Calculated properties

NbSiSb (P4/nmm, #129), Ga dopant on a Sb site (Ga_{Sb}), 1 out of 8 by r2SCAN+rVV10 (remark: doubtful: it includes the strain energy of another functional's geometry) => substitution energy 0.15 eV
SrMnBi2 intermetallic (C2, #5), neutral vacant Mn site (Va_{Mn}) (site 1 of 2), calculated in a cell of 32 atoms by DFT-HSE06 (remark: doubtful) => calculated energy separation between the highest filled and lowest empty states 0.059 eV, total spin moment per cell 3 μ_B
silicon dioxide (C2/m, #12), Ge dopant on an O site (Ge_{O}) (site 8 of 8), 1 out of 24 by DFT-HSE06 => calculated widest DOS gap near the Fermi level E_F 3.381 eV, calculated energy separation between the highest filled and lowest empty states 3.381 eV; vs experiment: undoped SiO2 (α-quartz, P3121): band gap = 8.9 eV
magnesium selenate (Pnma, #62), P dopant on an O site (P_{O}) (site 3 of 3), 1 out of 32 by DFT (LDA) => total spin moment per cell 1 μ_B, largest local magnetic moment (spin contribution) 0.828 μ_B
CrAl intermetallic (Fd-3m, #227), Mn dopant on a Cr site (Mn_{Cr}), 1 out of 16 by DSH => calculated energy separation between the highest filled and lowest empty states 0.000 eV
Si4PN3 (C2/m, #12) by MS-B86bl (remark: doubtful: the gap is so narrow that the bands may be inverted) => directionally averaged hole effective mass (harmonic mean) 0.320 m₀
YUO4 (yttrium uranium oxide) (I41/amd, #141), neutral Li at an interstitial site (Li_{i}), calculated in a cell of 24 atoms by DFT-r2SCAN => total spin moment per cell 5 μ_B, largest local magnetic moment (spin contribution) 1.400 μ_B
rock-salt indium(III) arsenide, Si dopant on an As site (Si_{As}), 1 out of 16 by DFT-r2SCAN => DOS within ~0.4 eV of E_F 0.520 states/eV per atom